DFT results

Task: estimate the r2SCAN meta-GGA result for an O atom (bonded to 1 Ga and 3 Zn; 3.66 Å from the defect) at interstitial H (charge -1; as a hydroxyl; nearest metals Zn at 2.6 Å, Zn at 2.7 Å, In at 2.7 Å, In at 2.9 Å and Zn at 3.4 Å) in amorphous-phase InGaZnO4 (remark: not checked against measurements; a learned potential made the glass; it may ionize in a larger cell; metals trap two of the electrons, and in HSE06 such forms are almost never as stable as charge +1; without the cell's charged background, about 0.2 eV higher per unit of positive charge; with the core hole its sign may differ).
Answer: ΔEB(O 1s, initial state) with respect to the pristine-film O average 0.81 eV and ΔEB(O 1s, initial state) with respect to the same site in the defect-free cell 0.03 eV

Q: What does r2SCAN meta-GGA give for an O atom (bonded to 2 In and 1 Zn; 3.37 Å from the defect) at an O vacancy holding two H (charge +2; as one H on metal and a hydroxyl; the missing O was bonded to 4 In; nearest metals In at 2.0 Å, In at 2.3 Å, In at 2.4 Å, In at 2.7 Å and In at 3.6 Å) in amorphous mixed oxide of indium, gallium and zinc in the atomic proportions 2:1:1 (remark: not checked against measurements; a learned potential made the glass; without the cell's charged background, about 0.2 eV higher per unit of positive charge; with the core hole its sign may differ)?
A: The ΔEB(O 1s, initial state) with respect to the pristine-film O average is -0.01 eV and the ΔEB(O 1s, initial state) with respect to the same site in the defect-free cell is -0.04 eV.